Calculations on Sn3(SO4)2(SeO4)4 in P21/c with r2SCAN+rVV10 yield an atomic volume of 13.2 Å3/atom.

Calculations on TlAg3MgTiO6 in P-6c2 with HSE06 yield an atomic volume of 13.7 Å3/atom.